At the DFT-LDA level, the (100) surface of TiAl4 (C2/m) (3.6 Å film) shows a vacuum work function of 4.58 eV.

At the PW91 level, a (010) slab of Nb3TiO8 (Cmmm) (3.5 Å film) shows a calculated energy band gap of 0.00 eV.